## otherwise H-covered Ge(110), reaction SiH2CH3* + H* → SiH2* + CH4(g) (elimination from an adsorbed fragment; the group's CH3 leaves with the other site's H) at two bonded surface atoms (Ge-SiH2CH3 and Ge-H), 1.36 nm² cell
r²SCAN+rVV10 results
C-H distance at the transition state (a bond that the reaction forms): 1.27 Å
Si-C distance at the transition state (a bond that the reaction breaks): 2.13 Å
Ge-H distance at the transition state (a bond that the reaction breaks): 2.03 Å
lower bound on the transition state's imaginary frequency: 754 cm-1